Calculated properties

Calculations on LaYBi2 (P4/mmm, tetragonal) with DFT-PBEsol yield a lowest zone-center optical phonon frequency (negative if imaginary) of 45.89 cm⁻¹.
Calculations on W3Mo4 (Fmm2, orthorhombic) with EAM (force field) yield a lowest zone-center optical phonon frequency (negative if imaginary) of 57.60 cm⁻¹.